At the ωB97X-D3(BJ) level, an intermediate in the gas-phase exchange of ligands between TaBr₅ and BCl₃ to give TaBr₄Cl and BBrCl₂ (singlet, with both the reactant and the product bonds) shows a scissile Ta–Br bond distance of 2.66 Å, a MBO of the Ta–Br bond that breaks in the reaction of 0.62, a scissile B–Cl bond distance of 1.93 Å, a MBO of the B–Cl bond that breaks in the reaction of 0.82, a r_Ta–Cl (bond formed during the reaction) of 2.57 Å and a tantalum-chlorine bond order from Mayer analysis for the bond that the reaction forms of 0.56. At the ωB97X-D3(BJ) level, the transition state of the gas-phase ligand exchange TaBr5 + SiH(CH3)3 → TaHBr4 + SiBr(CH3)3 (singlet path) shows a bond-breaking Ta···Br distance of 2.64 Å, a Mayer bond order (MBO) of the Ta–Br bond being broken of 0.64, a bond-breaking Si···H distance of 1.80 Å, a Mayer bond order (MBO) of the Si–H bond being broken of 0.29, a Ta-H distance (forming bond) of 1.80 Å and a MBO of the forming Ta–H bond of 0.59.